formula  theory  remark  mean d-band energy of surface-layer Mn relative to the Fermi energy [eV]  mean d-band energy of surface-layer Mo relative to the Fermi energy [eV]
Mo(110) with 25% of its top-layer atoms replaced by Mn  DFT (PBEsol)  the added element's arrangement is assumed  -0.44  -0.19